Compound	Space group	System	Method	Remark	Result
Sr-La compound SrLa2	I4/mmm	-	vdW-DF3-opt2	without LO-TO splitting	maximum zone-center phonon frequency (no LO-TO splitting) 108 cm^-1
CsKZnSiTe4	I222	-	DFT (r2SCAN)	-	effective mass of electrons 0.40 m₀
RbO3Cl	P21/m	using the KO3Cl cell parameters	hybrid DFT (HSE06)	-	mean NN distance 1.742 Å; average of the 9 shortest interatomic distances from the Rb site 2.968 Å
CdHg3Te2Se2	C2	-	DFT-PBEsol	-	bulk modulus K 46 GPa
Na2BaPtO4 (sodium barium platinum oxide)	I-4m2	-	DFT-PBEsol	-	bulk modulus K 66 GPa
Ti2Cu2C (titanium copper carbide)	R-3m	-	PBEsol+DMFT	-	maximum long-time d-shell magnetic moment in the paramagnetic phase 0.070 Bohr magnetons; largest instantaneous d-electron local moment 1.574 Bohr magnetons; quasiparticle mass enhancement 1.094
BaPtN (barium platinum nitride)	P42/mmc	-	hybrid DFT (HSE06)	-	DOS within ~0.2 eV of E_F 0.236 states/eV per atom
LuAlTa2O8 (lutetium aluminum tantalum oxide)	Imm2	-	DFT-PBEsol	-	effective mass of electrons 0.84 m₀
YHBrI	P63mc	-	DFT (LDA)	-	min. optical phonon freq. at Γ (imag. as negative) 23.27 cm^-1
Rh-Pd compound RhPd	I41/amd	-	r²SCAN+SOC	-	DOS within ~0.2 eV of E_F 1.635 states/eV per atom
InSbSe2	P4/mmm	-	DFT (r2SCAN)	-	calculated bandgap energy 0.00 eV
LaScO3 (lanthanum scandium oxide)	P-6m2	using the LaYO3 cell parameters	DFT-PBEsol	without LO-TO splitting	maximum zone-center phonon frequency (no LO-TO splitting) 558 cm^-1